- ZnInSn (F-43m), Ga substituting for Zn, 1 in 8: PBEsol D(E) averaged from about 0.4 eV below to about 0.4 eV above EF 0.452 states/eV per atom
- V₂AuS₄(100) surface (Imm2), 6.3 Å thick layer: PBEsol surface energy per unit area 1.15 J m-2